Relaxed structures from a DFT study of a Ge dangling bond (backed by two Si and one Ge) near the interface of SiO2 on relaxed Si0.5Ge0.5(001)

They can include metastable forms and reference structures, such as a clean host or a free molecule. Learned potentials proposed many of the starting structures, and made any amorphous part.

A reaction's end (Ge47H5O72Si89, charge +1), relaxed in r2SCAN:
213
Lattice="11.1006 0 0 0 11.1006 0 0.0499 0.6202 30.3851" pbc="T T T"
O 10.465 5.526 0.101
O 10.981 0.379 0.331
Ge 6.33 1.399 0.253
Ge 1.71 7.315 0.447
O 5.478 9.285 0.42
O 3.464 10.877 0.444
Si 4.698 4.83 0.694
Si 6.63 6.33 0.718
Si 0.991 1.494 0.796
Si 10.036 10.24 0.822
Si 9.527 4.462 0.888
H 7.616 0.652 1.018
Si 5.882 8.33 1.7
Si 2.702 0.312 1.836
Si 2.864 5.766 1.871
Ge 0.176 8.535 1.937
Ge 5.598 3.008 1.967
Ge 11.006 3.07 2.087
Si 8.214 5.681 2.305
Si 8.468 11.14 2.279
Ge 4.254 7.207 3.22
Ge 4.134 1.579 3.291
Si 1.481 4.404 3.308
Si 6.964 9.726 3.347
Si 1.553 9.898 3.323
Ge 9.757 7.184 3.355
Ge 9.686 1.648 3.527
Si 6.987 4.202 3.561
Ge 0.08 0.116 4.741
Ge 5.548 0.106 4.673
Si 2.804 3.002 4.707
Ge 0.058 5.729 4.729
Ge 5.528 5.695 4.737
Si 2.887 8.54 4.714
Si 8.405 8.524 4.789
Si 8.344 2.95 4.963
Ge 1.465 1.585 6.118
Si 4.133 4.345 6.142
Ge 1.483 7.139 6.106
Ge 7.008 7.084 6.121
Si 4.181 9.89 6.135
Ge 6.953 1.476 6.178
Si 9.763 4.373 6.181
Si 9.744 9.893 6.159
Ge 0.059 2.981 7.536
Ge 5.56 2.967 7.52
Si 2.785 5.702 7.521
Si 8.366 5.702 7.539
Ge 0.061 8.529 7.532
Ge 5.602 8.531 7.508
Si 8.365 11.22 7.547
Si 2.813 11.25 7.511
Ge 4.153 1.559 8.923
Ge 9.728 1.553 8.907
Si 1.449 4.344 8.924
Si 7.002 4.322 8.906
Ge 4.169 7.111 8.886
Ge 9.718 7.116 8.92
Si 1.463 9.897 8.922
Si 7.001 9.877 8.921
Si 2.808 2.986 10.3
Si 8.372 2.963 10.285
Ge 5.574 5.691 10.278
Ge 11.114 5.674 10.303
Si 2.819 8.514 10.293
Si 8.339 8.522 10.295
Ge 0.047 11.251 10.316
Ge 5.597 11.253 10.305
Ge 1.462 1.596 11.712
Ge 7.02 1.583 11.704
Si 4.164 4.341 11.678
Si 9.707 4.307 11.696
Ge 1.449 7.077 11.674
Ge 6.975 7.108 11.684
Si 4.184 9.879 11.671
Si 9.699 9.877 11.656
Si 8.323 5.67 13.041
Ge 11.082 8.478 13.002
Si 2.856 11.261 13.04
Ge 0.039 3.003 13.127
Ge 5.612 3.047 13.07
Si 2.782 5.645 13.088
Ge 5.549 8.507 13.093
Si 8.38 11.241 13.07
Si 1.399 9.882 14.278
Ge 4.266 1.579 14.432
Ge 9.717 7 14.422
Si 7.035 9.844 14.424
Ge 9.71 1.577 14.486
Si 6.946 4.448 14.522
Ge 4.079 7.089 14.473
Si 1.46 4.321 14.576
Si 2.63 8.518 15.734
Si 8.327 3.035 15.816
Si 8.389 8.457 15.777
Ge 0.083 11.21 15.778
Ge 5.717 11.239 15.819
Si 2.828 2.862 15.9
Ge 0.059 5.739 15.978
Ge 5.512 5.834 15.966
Ge 3.753 10.252 16.87
Si 2.01 0.84 16.975
Si 10.191 9.404 16.962
Si 0.839 7.758 17.101
Si 7.13 1.562 17.16
Ge 9.822 4.156 17.342
Si 4.213 4.262 17.253
Si 6.949 7.31 17.269
H 10.814 3.084 17.814
O 8.357 0.916 18.071
O 7.624 6.184 18.222
O 6.368 8.451 18.309
H 3.944 9.874 18.331
Si 5.488 2.634 18.415
O 3.254 5.072 18.361
O 9.79 9.836 18.506
O 1.821 0.729 18.633
O 1.058 7.662 18.749
O 4.315 1.559 18.829
Si 8.795 5.464 19.069
Si 8.894 10.991 19.2
O 0.854 5.197 19.532
Si 2.871 1.548 19.559
O 2.193 2.997 19.607
Si 2.334 4.577 19.607
O 9.82 6.624 19.583
O 6.179 3.109 19.803
Si 0.317 6.698 19.821
Si 6.536 9.081 19.795
O 7.571 10.316 19.848
O 9.82 0.661 20.302
O 5.089 9.603 20.336
O 8.104 4.786 20.378
Si 6.662 4.218 20.857
O 5.533 5.377 20.893
O 7.051 7.951 20.858
O 3.132 1.023 21.049
O 2.949 4.979 21.037
O 3.849 7.405 21.079
O 0.638 7.153 21.332
Si 4.159 5.891 21.554
Si 4.289 8.885 21.558
Si 10.378 11.384 21.781
O 2.997 9.716 22.027
O 9.869 9.873 22.015
O 0.879 11.383 22.028
Si 2.476 11.242 22.221
O 6.801 3.479 22.274
Si 6.809 7.925 22.463
O 5.386 8.671 22.758
O 9.723 1.26 22.878
Si 0.496 6.897 22.916
O 6.819 6.413 23.022
O 4.172 5.782 23.169
O 10.958 5.453 23.26
O 7.97 8.651 23.273
Si 9.496 9.093 23.367
O 1.925 7.037 23.641
O 10.589 7.95 23.587
O 3.004 0.637 23.669
Si 6.47 3.045 23.787
O 5.056 2.284 23.905
Si 9.175 1.962 24.217
O 9.659 3.476 24.176
O 7.563 1.957 24.263
Si 3.175 6.306 24.334
Si 10.044 4.98 24.505
Si 7.118 5.9 24.532
Si 3.967 1.411 24.712
O 6.517 4.4 24.694
O 8.718 5.876 24.718
O 9.512 10.017 24.66
O 2.733 5.036 25.216
O 3.904 7.38 25.292
O 3.057 2.451 25.541
O 9.71 1.281 25.589
O 6.482 6.952 25.598
O 4.659 11.511 25.802
O 10.873 5.048 25.888
Si 10.07 10.839 25.887
O 0.576 10.665 26.017
Si 3.138 3.885 26.256
Si 5.146 7.554 26.306
O 5.213 9.113 26.744
O 4.584 4.154 26.934
Si 4.436 10.501 27.053
O 2.846 10.271 27.249
O 9.407 10.261 27.256
Si 1.387 10.915 27.394
O 2.132 3.879 27.497
Si 10.614 5.037 27.47
O 1.352 1.388 27.707
O 4.92 6.681 27.659
O 9.113 5.557 27.814
O 10.803 3.537 28.098
Si 5.14 5.134 28.085
O 0.568 6.08 28.144
O 6.698 4.722 28.236
Si 1.176 2.871 28.289
O 4.929 11.11 28.5
Si 10.118 9.707 28.594
O 0.583 10.168 28.591
O 10.169 8.11 28.772
Si 7.973 5.406 28.939
H 7.203 2.458 29.437
Si 0.158 7.052 29.371
O 4.427 4.939 29.534
O 7.452 6.807 29.62
O 1.614 2.845 29.842
O 9.326 10.335 29.861
O 8.562 4.445 30.134
Si 4.955 11.247 30.119
H 2.79 8.938 30.319

A reaction's end (Ge47H5O72Si89, charge +1), relaxed in r2SCAN:
213
Lattice="11.1006 0 0 0 11.1006 0 0.0499 0.6202 30.3851" pbc="T T T"
O 10.434 5.528 0.103
O 10.98 0.38 0.327
Ge 6.869 0.909 0.276
Ge 1.667 7.348 0.449
O 5.33 9.154 0.393
O 3.615 11.052 0.431
Si 4.665 4.899 0.692
Si 6.639 6.324 0.731
Si 0.988 1.496 0.786
H 6.195 2.315 0.784
Si 9.971 10.284 0.818
Si 9.531 4.445 0.904
Si 5.856 8.312 1.709
Si 2.741 0.349 1.799
Si 2.825 5.803 1.884
Ge 0.136 8.584 1.927
Si 8.291 0.17 2.082
Ge 11.004 3.056 2.101
Ge 5.485 3.185 2.171
Si 8.229 5.688 2.314
Ge 4.24 7.216 3.234
Ge 4.128 1.551 3.332
Si 1.47 4.407 3.31
Si 6.988 9.755 3.294
Si 1.565 9.921 3.292
Ge 9.762 7.206 3.355
Ge 9.634 1.617 3.474
Si 7.017 4.268 3.642
Ge 0.064 0.144 4.697
Si 2.802 3.023 4.721
Ge 0.054 5.74 4.728
Si 2.874 8.563 4.708
Ge 5.574 11.184 4.676
Ge 5.504 5.74 4.778
Si 8.392 8.55 4.764
Si 8.366 2.935 4.968
Ge 1.451 1.58 6.106
Ge 1.482 7.149 6.103
Ge 7.023 7.119 6.129
Si 4.179 9.895 6.136
Si 9.751 9.905 6.136
Ge 6.954 1.48 6.18
Si 4.132 4.351 6.16
Si 9.77 4.375 6.182
Si 2.81 0.159 7.505
Ge 0.067 2.988 7.537
Ge 5.563 2.968 7.526
Si 2.783 5.716 7.527
Si 8.367 5.708 7.534
Ge 0.057 8.541 7.521
Ge 5.601 8.545 7.516
Si 8.375 11.224 7.539
Ge 4.151 1.562 8.923
Ge 9.733 1.558 8.905
Si 7.006 4.329 8.905
Si 1.452 4.351 8.928
Ge 4.172 7.119 8.891
Ge 9.72 7.124 8.914
Si 1.463 9.902 8.915
Si 7.008 9.888 8.922
Si 2.811 2.992 10.301
Si 8.376 2.969 10.283
Ge 5.577 5.695 10.279
Ge 11.115 5.682 10.302
Si 2.819 8.522 10.292
Si 8.342 8.527 10.293
Ge 0.051 11.256 10.314
Ge 5.6 11.261 10.304
Ge 1.465 1.6 11.711
Ge 7.024 1.589 11.703
Si 4.168 4.345 11.68
Si 9.711 4.312 11.696
Ge 1.453 7.082 11.673
Ge 6.979 7.113 11.683
Si 4.188 9.883 11.669
Si 9.703 9.881 11.655
Si 8.326 5.673 13.041
Ge 11.085 8.482 13.002
Si 2.859 11.265 13.04
Ge 0.042 3.007 13.126
Ge 5.617 3.051 13.071
Si 2.785 5.649 13.088
Ge 5.551 8.51 13.091
Si 8.383 11.245 13.068
Si 1.404 9.884 14.277
Ge 4.27 1.582 14.431
Ge 9.721 7.002 14.421
Si 7.039 9.846 14.422
Ge 9.715 1.579 14.485
Si 6.952 4.451 14.523
Ge 4.085 7.091 14.474
Si 1.465 4.323 14.576
Si 2.634 8.519 15.734
Si 8.331 3.036 15.815
Si 8.391 8.459 15.775
Ge 0.086 11.211 15.777
Ge 5.72 11.24 15.817
Si 2.832 2.863 15.9
Ge 0.062 5.74 15.977
Ge 5.518 5.835 15.967
Ge 3.757 10.252 16.87
Si 2.013 0.841 16.974
Si 10.195 9.403 16.96
Si 0.843 7.757 17.101
Si 7.135 1.561 17.158
Ge 9.828 4.156 17.341
Si 4.221 4.26 17.253
Si 6.956 7.31 17.272
H 10.821 3.083 17.81
O 8.363 0.911 18.066
O 7.634 6.185 18.224
O 6.374 8.449 18.313
H 3.949 9.873 18.33
Si 5.493 2.629 18.416
O 3.264 5.071 18.363
O 9.792 9.83 18.504
O 1.824 0.728 18.632
O 1.061 7.659 18.75
O 4.32 1.553 18.826
Si 8.801 5.46 19.072
Si 8.899 10.989 19.197
O 0.862 5.192 19.528
Si 2.877 1.543 19.558
O 2.204 2.994 19.608
Si 2.343 4.574 19.607
O 9.827 6.616 19.592
O 6.182 3.101 19.805
Si 0.326 6.692 19.822
Si 6.541 9.081 19.799
O 7.575 10.317 19.848
O 9.829 0.659 20.295
O 5.095 9.602 20.339
O 8.108 4.777 20.377
Si 6.667 4.211 20.858
O 5.541 5.372 20.892
O 7.058 7.953 20.863
O 3.137 1.015 21.047
O 2.956 4.978 21.038
O 3.861 7.402 21.081
O 0.655 7.14 21.333
Si 4.168 5.887 21.554
Si 4.296 8.882 21.561
Si 10.383 11.378 21.775
O 3.001 9.709 22.028
O 9.876 9.864 22.002
O 0.883 11.378 22.028
Si 2.481 11.236 22.221
O 6.804 3.473 22.277
Si 6.816 7.926 22.469
O 5.393 8.672 22.762
O 9.721 1.253 22.868
Si 0.508 6.885 22.917
O 6.822 6.413 23.025
O 4.184 5.777 23.169
O 10.968 5.443 23.263
O 7.979 8.651 23.278
Si 9.51 9.088 23.358
O 10.598 7.941 23.578
O 3.011 0.631 23.667
O 1.934 7.021 23.651
Si 6.475 3.036 23.79
O 5.06 2.276 23.912
Si 9.181 1.956 24.209
O 9.662 3.47 24.166
O 7.57 1.949 24.264
Si 3.183 6.282 24.339
Si 10.046 4.973 24.504
Si 7.122 5.892 24.533
O 9.545 10.018 24.644
Si 3.978 1.39 24.716
O 6.521 4.392 24.696
O 8.721 5.871 24.711
O 2.746 4.995 25.199
O 3.905 7.343 25.315
O 9.731 1.279 25.578
O 3.069 2.415 25.566
O 6.488 6.937 25.606
O 4.679 11.477 25.788
O 10.861 5.041 25.894
Si 10.097 10.838 25.875
O 0.603 10.667 26.015
Si 3.137 3.859 26.26
Si 5.152 7.524 26.323
O 5.215 9.084 26.757
O 4.572 4.129 26.96
Si 4.46 10.486 27.056
O 9.425 10.257 27.237
O 2.869 10.28 27.274
Si 1.402 10.909 27.402
O 2.108 3.873 27.483
Si 10.593 5.02 27.475
O 1.349 1.378 27.728
O 4.941 6.649 27.677
O 9.088 5.522 27.828
O 10.784 3.517 28.094
Si 5.135 5.1 28.113
O 0.543 6.064 28.154
Si 1.163 2.866 28.288
O 6.681 4.661 28.288
O 4.988 11.101 28.486
Si 10.123 9.703 28.582
O 0.592 10.146 28.585
O 10.152 8.106 28.764
Si 7.959 5.364 28.965
H 7.683 2.031 29.443
Si 0.134 7.048 29.373
O 4.409 4.935 29.565
O 7.445 6.777 29.63
O 1.598 2.869 29.841
O 9.319 10.345 29.833
Si 5.052 11.208 30.106
O 8.551 4.417 30.169
H 2.756 8.957 30.312

A reaction's end (Ge47H5O72Si89, charge +1), relaxed in r2SCAN:
213
Lattice="11.1006 0 0 0 11.1006 0 0.0499 0.6202 30.3851" pbc="T T T"
O 10.37 5.523 0.093
O 10.935 0.387 0.32
O 5.404 9.219 0.407
O 3.496 10.942 0.408
Ge 1.627 7.333 0.458
Si 4.638 4.852 0.675
Si 6.606 6.301 0.725
Ge 6.485 1.176 0.807
Si 0.956 1.489 0.793
Si 9.915 10.293 0.788
Si 9.492 4.423 0.902
Si 5.857 8.307 1.705
Si 2.691 0.306 1.803
Si 2.813 5.782 1.874
Ge 0.084 8.586 1.926
Ge 5.598 3.086 1.978
Si 8.249 0.188 2.093
Ge 10.979 3.051 2.105
Si 8.189 5.659 2.317
Ge 4.232 7.195 3.223
Ge 4.15 1.523 3.274
Si 1.466 4.388 3.302
Ge 9.74 7.172 3.347
Si 6.978 9.724 3.315
Si 1.53 9.894 3.3
Ge 9.625 1.595 3.484
Si 6.959 4.217 3.608
Ge 0.056 0.128 4.706
Si 2.816 3.004 4.692
Ge 0.048 5.718 4.723
Si 2.864 8.538 4.701
Ge 5.56 11.162 4.672
Ge 5.508 5.717 4.766
Si 8.393 8.521 4.773
Si 8.34 2.925 4.95
Ge 1.461 1.567 6.09
Si 4.126 4.338 6.146
Ge 1.47 7.132 6.098
Ge 7.002 7.101 6.128
Si 4.164 9.877 6.132
Si 9.742 9.889 6.139
Ge 6.944 1.466 6.175
Si 9.751 4.36 6.169
Ge 0.064 2.979 7.52
Ge 5.555 2.957 7.52
Si 2.772 5.7 7.519
Si 8.358 5.699 7.53
Ge 0.051 8.528 7.521
Ge 5.591 8.533 7.513
Si 2.805 11.248 7.503
Si 8.362 11.208 7.537
Ge 9.731 1.544 8.892
Ge 4.147 1.551 8.919
Si 1.444 4.337 8.921
Si 6.999 4.317 8.9
Ge 4.165 7.103 8.885
Ge 9.714 7.111 8.912
Si 1.458 9.89 8.913
Si 6.997 9.875 8.92
Si 2.806 2.981 10.296
Si 8.377 2.959 10.274
Ge 5.573 5.685 10.277
Ge 11.11 5.672 10.3
Si 2.816 8.511 10.288
Si 8.336 8.516 10.291
Ge 0.046 11.245 10.31
Ge 5.595 11.251 10.303
Ge 1.46 1.591 11.708
Ge 7.021 1.58 11.698
Si 4.163 4.335 11.677
Si 9.708 4.301 11.692
Ge 1.45 7.073 11.671
Ge 6.974 7.104 11.681
Si 4.184 9.873 11.668
Si 9.697 9.872 11.651
Si 8.324 5.665 13.037
Ge 11.082 8.476 13
Si 2.857 11.258 13.038
Ge 0.041 2.999 13.125
Ge 5.616 3.045 13.068
Si 2.784 5.642 13.087
Ge 5.55 8.503 13.091
Si 8.382 11.239 13.066
Si 1.402 9.879 14.276
Ge 4.269 1.575 14.43
Ge 9.718 6.996 14.419
Si 7.036 9.842 14.422
Ge 9.714 1.573 14.485
Si 6.951 4.446 14.521
Ge 4.085 7.083 14.475
Si 1.464 4.317 14.575
Si 2.634 8.515 15.732
Si 8.332 3.034 15.814
Si 8.392 8.455 15.773
Ge 0.088 11.209 15.779
Ge 5.721 11.238 15.819
Si 2.836 2.861 15.902
Ge 0.062 5.736 15.975
Ge 5.523 5.833 15.969
Ge 3.757 10.248 16.87
Si 2.016 0.839 16.977
Si 10.196 9.399 16.958
Si 0.844 7.753 17.098
Si 7.14 1.56 17.16
Ge 9.827 4.154 17.341
Si 4.229 4.257 17.257
Si 6.96 7.311 17.276
H 10.82 3.081 17.81
O 8.375 0.91 18.058
O 7.64 6.189 18.231
O 6.382 8.454 18.316
H 3.948 9.865 18.33
Si 5.5 2.627 18.424
O 3.279 5.073 18.368
O 9.792 9.823 18.502
O 1.83 0.733 18.636
O 1.063 7.657 18.746
O 4.329 1.546 18.826
Si 8.805 5.458 19.076
Si 8.908 10.99 19.193
O 0.875 5.19 19.527
Si 2.888 1.544 19.561
O 2.222 2.998 19.613
Si 2.358 4.578 19.613
O 9.836 6.609 19.599
O 6.177 3.101 19.82
Si 0.335 6.688 19.823
Si 6.548 9.091 19.8
O 7.58 10.329 19.847
O 9.846 0.662 20.283
O 5.099 9.61 20.34
O 8.111 4.773 20.379
Si 6.673 4.209 20.871
O 5.55 5.372 20.915
O 7.067 7.969 20.87
O 2.966 4.988 21.044
O 3.147 1.021 21.052
O 3.876 7.409 21.092
O 0.674 7.138 21.331
Si 4.176 5.894 21.57
Si 4.303 8.894 21.566
Si 10.394 11.385 21.767
O 3.004 9.718 22.03
O 9.898 9.865 21.983
O 0.893 11.397 22.042
Si 2.492 11.247 22.229
O 6.82 3.473 22.291
Si 6.826 7.952 22.476
O 5.401 8.696 22.767
O 9.708 1.253 22.851
Si 0.529 6.896 22.918
O 6.835 6.439 23.033
O 4.183 5.788 23.186
O 11.016 5.448 23.282
O 7.987 8.689 23.28
Si 9.526 9.099 23.344
O 10.591 7.933 23.561
O 3.034 0.638 23.673
O 1.952 7.074 23.651
Si 6.495 3.051 23.81
O 5.081 2.289 23.936
O 9.681 3.478 24.134
Si 9.202 1.964 24.202
O 7.591 1.968 24.294
Si 3.19 6.323 24.351
Si 10.066 4.974 24.5
Si 7.143 5.916 24.537
O 9.603 10.035 24.624
Si 3.979 1.418 24.728
O 6.539 4.417 24.703
O 8.745 5.881 24.7
O 2.714 5.057 25.221
O 3.934 7.382 25.315
O 3.047 2.462 25.529
O 9.786 1.29 25.559
O 6.518 6.973 25.607
O 4.661 11.524 25.832
O 10.857 5.015 25.905
Si 10.147 10.848 25.862
O 0.65 10.663 26.028
Si 3.115 3.893 26.251
Si 5.181 7.564 26.326
O 5.244 9.125 26.776
O 4.559 4.167 26.927
Si 4.485 10.524 27.098
O 9.451 10.265 27.212
O 2.902 10.284 27.345
Si 1.426 10.902 27.43
O 2.107 3.873 27.492
Si 10.579 4.992 27.483
O 1.374 1.374 27.742
O 4.969 6.677 27.67
O 9.066 5.481 27.827
O 10.781 3.49 28.1
Si 5.119 5.12 28.096
O 0.522 6.037 28.169
Si 1.169 2.86 28.298
O 6.651 4.639 28.294
H 7.884 1.397 28.51
O 5.032 11.163 28.522
Si 10.125 9.695 28.563
O 0.593 10.141 28.597
H 8.16 2.048 28.745
O 10.145 8.096 28.73
Si 7.938 5.329 28.967
Si 0.101 7.031 29.374
O 4.355 4.966 29.524
O 7.433 6.742 29.635
O 9.301 10.324 29.805
O 1.591 2.861 29.855
Si 5.006 11.249 30.146
O 8.527 4.364 30.162
H 2.715 8.938 30.313

A reaction's end (Ge47H5O72Si89, charge +1), relaxed in HSE06:
213
Lattice="11.1006 0 0 0 11.1006 0 0.0499 0.6202 30.3851" pbc="T T T"
O 10.453 5.543 0.132
Ge 6.344 1.387 0.267
O 10.968 0.372 0.358
O 5.475 9.275 0.431
Ge 1.713 7.307 0.466
O 3.48 10.881 0.458
Si 4.704 4.836 0.717
Si 6.633 6.327 0.746
Si 0.984 1.487 0.789
Si 10.036 10.225 0.839
Si 9.524 4.468 0.908
H 7.645 0.641 1.017
Si 5.88 8.329 1.714
Si 2.7 0.316 1.836
Si 2.868 5.764 1.893
Ge 5.604 3.003 1.978
Ge 0.181 8.528 1.954
Ge 11.014 3.071 2.091
Si 8.215 5.679 2.328
Si 8.465 11.135 2.287
Ge 4.253 7.213 3.232
Ge 4.129 1.583 3.298
Si 1.483 4.402 3.321
Si 1.556 9.903 3.329
Ge 9.757 7.188 3.37
Si 6.96 9.723 3.357
Ge 9.688 1.651 3.531
Si 6.985 4.198 3.574
Ge 0.078 0.119 4.742
Ge 5.544 0.106 4.675
Si 2.804 3.005 4.717
Ge 0.058 5.728 4.737
Ge 5.527 5.697 4.741
Si 2.887 8.548 4.721
Si 8.402 8.528 4.798
Si 8.345 2.949 4.969
Ge 1.465 1.583 6.123
Si 4.132 4.348 6.146
Ge 1.485 7.141 6.11
Ge 7.01 7.083 6.126
Si 4.18 9.893 6.142
Ge 6.952 1.473 6.181
Si 9.762 4.373 6.186
Si 9.744 9.897 6.162
Ge 0.059 2.982 7.538
Ge 5.561 2.97 7.52
Si 2.786 5.704 7.524
Si 8.367 5.701 7.542
Ge 0.061 8.532 7.532
Ge 5.604 8.533 7.508
Si 8.366 11.219 7.549
Si 2.814 11.252 7.515
Ge 4.154 1.562 8.924
Ge 9.728 1.556 8.908
Si 1.45 4.345 8.924
Si 7.004 4.323 8.906
Ge 4.169 7.115 8.887
Ge 9.717 7.119 8.92
Si 1.465 9.899 8.922
Si 7.003 9.877 8.921
Si 2.807 2.99 10.299
Si 8.372 2.967 10.284
Ge 5.575 5.693 10.276
Ge 11.116 5.676 10.301
Si 2.819 8.518 10.292
Si 8.339 8.524 10.295
Ge 0.049 11.254 10.315
Ge 5.599 11.255 10.302
Ge 1.463 1.599 11.712
Ge 7.021 1.585 11.7
Si 4.163 4.345 11.674
Si 9.707 4.311 11.691
Ge 1.451 7.08 11.671
Ge 6.974 7.111 11.683
Si 4.184 9.882 11.666
Si 9.699 9.88 11.651
Si 8.325 5.671 13.036
Ge 11.081 8.482 12.996
Si 2.859 11.262 13.036
Ge 0.038 3.009 13.122
Ge 5.612 3.051 13.062
Si 2.784 5.648 13.083
Ge 5.546 8.511 13.091
Si 8.382 11.243 13.061
Si 1.402 9.884 14.271
Ge 4.267 1.582 14.425
Ge 9.716 7.006 14.416
Si 7.038 9.85 14.414
Ge 9.708 1.58 14.478
Si 6.949 4.448 14.514
Ge 4.076 7.093 14.473
Si 1.461 4.328 14.567
Si 2.622 8.523 15.731
Si 8.327 3.036 15.808
Si 8.388 8.465 15.766
Ge 0.087 11.216 15.761
Ge 5.721 11.245 15.808
Si 2.828 2.867 15.884
Ge 0.056 5.744 15.967
Ge 5.518 5.834 15.955
Si 10.191 9.416 16.948
Ge 3.753 10.26 16.855
Si 2.014 0.85 16.957
Si 0.828 7.763 17.096
Si 7.128 1.57 17.158
Si 4.214 4.26 17.235
Ge 9.831 4.152 17.328
Si 6.956 7.31 17.257
H 10.821 3.077 17.797
O 8.343 0.932 18.086
O 7.65 6.188 18.195
O 3.26 5.071 18.342
O 6.37 8.441 18.301
H 3.943 9.88 18.317
Si 5.476 2.635 18.401
O 9.789 9.86 18.484
O 1.817 0.747 18.613
O 1.035 7.661 18.744
O 4.308 1.554 18.799
Si 8.797 5.453 19.056
Si 8.89 10.997 19.198
Si 2.872 1.553 19.541
O 0.863 5.194 19.508
O 2.208 3.005 19.598
Si 2.344 4.583 19.588
O 9.819 6.597 19.597
O 6.14 3.112 19.798
Si 0.316 6.685 19.816
Si 6.533 9.077 19.782
O 7.573 10.303 19.834
O 9.81 0.655 20.312
O 8.085 4.765 20.345
O 5.087 9.604 20.313
Si 6.65 4.21 20.846
O 5.533 5.374 20.911
O 7.037 7.955 20.852
O 3.135 1.03 21.03
O 2.954 4.997 21.013
O 3.861 7.416 21.082
O 0.642 7.123 21.33
Si 4.292 8.901 21.544
Si 4.156 5.9 21.552
Si 10.387 11.393 21.786
O 3.001 9.734 22.01
O 9.906 9.879 22.034
O 0.888 11.412 22.017
Si 2.482 11.259 22.208
O 6.81 3.467 22.259
Si 6.802 7.948 22.455
O 5.388 8.707 22.744
O 9.729 1.258 22.889
Si 0.486 6.876 22.913
O 6.804 6.444 23.026
O 4.144 5.789 23.164
O 7.966 8.682 23.244
O 10.954 5.433 23.261
Si 9.499 9.086 23.364
O 10.56 7.916 23.566
O 3.01 0.648 23.657
O 1.901 7.031 23.66
Si 6.476 3.042 23.772
O 5.085 2.245 23.888
Si 9.196 1.954 24.234
O 9.736 3.445 24.237
O 7.589 1.991 24.27
Si 3.164 6.31 24.339
Si 10.049 4.974 24.515
Si 7.1 5.898 24.521
Si 3.981 1.405 24.703
O 6.478 4.406 24.663
O 8.696 5.83 24.695
O 9.515 9.968 24.682
O 2.747 5.043 25.232
O 3.904 7.382 25.287
O 3.094 2.465 25.526
O 9.696 1.237 25.598
O 6.479 6.946 25.599
O 4.648 11.5 25.804
O 10.86 5.114 25.9
Si 10.063 10.803 25.9
O 0.568 10.631 26.028
Si 3.15 3.886 26.262
Si 5.144 7.552 26.303
O 5.208 9.11 26.744
O 4.58 4.156 26.967
Si 4.432 10.496 27.058
O 9.403 10.24 27.273
O 2.844 10.27 27.262
Si 1.381 10.903 27.396
O 2.126 3.86 27.486
Si 10.604 5.045 27.478
O 1.337 1.379 27.681
O 4.923 6.684 27.656
O 9.107 5.557 27.84
O 10.792 3.528 28.061
Si 5.138 5.145 28.106
O 0.565 6.057 28.182
Si 1.159 2.858 28.266
O 6.692 4.726 28.268
O 4.93 11.099 28.506
Si 10.123 9.698 28.608
O 0.582 10.171 28.602
O 10.186 8.104 28.78
Si 7.969 5.408 28.966
Si 0.158 7.044 29.393
H 7.225 2.446 29.454
O 4.425 4.972 29.555
O 7.449 6.804 29.65
O 1.581 2.825 29.822
O 9.332 10.318 29.878
Si 4.961 11.235 30.124
O 8.563 4.448 30.156
H 2.793 8.926 30.329
